NaCl-type CsH
functional: LDA
elastic stiffness c33: 33.7 GPa
elastic stiffness c44: 4.7 GPa
elastic stiffness c66: 4.7 GPa

rocksalt PbTe
functional: MS2
elastic stiffness c33: 125 GPa
elastic stiffness c44: 14.8 GPa
elastic stiffness c66: 14.8 GPa
experimental value: C44 13 GPa (altaite, 298 K)